compound & functional & remark & (−1/0) defect level above the top of the valence band [eV] & (−1/0) defect level below the bottom of the conduction band [eV] & ε(0/-1) vs. vacuum [eV] & (−2/−1) defect level above the top of the valence band [eV] & (−2/−1) defect level below the bottom of the conduction band [eV] & ε(-1/-2) vs. vacuum [eV] \\
\hline
Si_Se point defect in suspended monolayer 2H-WSe$_2$ & r2SCAN+rVV10 & such values missed their lab check & 0.86 & 0.85 & -4.49 & 2.25 & -0.55 & -3.10 \\